First-principles data

RhAl (Pm-3m), in tension along [110], other stresses relaxed; r²SCAN (remark: past the first instability in r2SCAN); interatomic distance of the most elongated Rh-Al neighbor pair at 25% strain in tension 3.007 angstrom; interatomic distance of the most elongated Rh-Al neighbor pair at 27.5% strain in tension 3.054 angstrom; interatomic distance of the most elongated Rh-Al neighbor pair at 30% strain in tension 3.103 angstrom